First-principles data

crystal  space group  case  measured  functional  remark  result
ordered Hf0.5Ti3.5AlN3  P3m1  -  -  DFT (r2SCAN)  -  a-axis length 3.007 Å; lattice parameter c 23.60 Å
zircon-type holmium vanadate  -  -  a = 7.121, c = 6.293 Å  DFT (PBEsol)  -  a-axis length 7.102 Å; lattice parameter c 6.216 Å
Nb5Ta7  Cmmm  substitutional Mo on the Nb site (Mo_Nb) (site 3 of 3), 1 out of 10  -  DFT (r2SCAN)  -  a-axis length 6.607 Å; b 19.75 Å; lattice parameter c 3.298 Å; average distance from the dopant site to its 8 nearest neighbors 2.813 Å; volume change per atom -0.648 %
As3Ba2Pd3  Immm  substitutional Sr on the Ba site (Sr_Ba) (next to 8 As and 6 Pd), 1 out of 8  -  DFT (r2SCAN)  -  a-axis length 4.450 Å; b 4.496 Å; lattice parameter c 36.14 Å; average distance from the dopant site to its 14 nearest neighbors 3.391 Å; volume change per atom -0.935 %
Ga3Zr5  P63/mcm  substitutional Al on the Ga site (Al_Ga), doped with 16.7% aluminum  -  DFT (r2SCAN)  -  a-axis length 8.119 Å; lattice parameter c 5.744 Å; average distance from the dopant site to its 11 nearest neighbors 3.011 Å; volume change per atom 0.516 %
MnFe2F8  I-42m  -  -  DFT (r2SCAN)  not the ground state  a-axis length 4.699 Å; lattice parameter c 11.42 Å; mass density 4.195 g cm⁻³; average nearest-neighbor distance 1.928 Å; shortest interatomic contact 1.871 Å
CoMoTiV  P4mm  substitutional Au on the Co site (Au_Co), 1 out of 8  -  DFT (r2SCAN)  -  a-axis length 3.054 Å; lattice parameter c 5.977 Å; average distance from the dopant site to its 14 nearest neighbors 2.860 Å; volume change per atom 1.825 %
Fe8Pt  I4/mmm  -  -  DFT (r2SCAN)  -  a-axis length 8.726 Å; lattice parameter c 2.897 Å
ordered In0.5Al0.5P0.375As0.625  Cm  -  -  DFT (r2SCAN)  -  a-axis length 13.60 Å; b 4.101 Å; lattice parameter c 14.26 Å
CaCoGa4  P21/m  -  -  DFT (r2SCAN)  -  a-axis length 4.056 Å; b 6.512 Å; lattice parameter c 8.032 Å
AlSe8V4  F-43m  -  -  DFT (r2SCAN)  -  a-axis length 10.20 Å; mass density 5.392 g cm⁻³; average nearest-neighbor distance 2.414 Å; shortest interatomic contact 2.396 Å
Co2NiTa  -  slab cut parallel to the (0001) plane, thickness ≈ 12 Å, indices referred to the ordered cell  -  DFT (PBEsol)  -  a-axis length 5.112 Å; average nearest-neighbor distance 2.483 Å; vertical distance between the top and bottom atoms 10.28 Å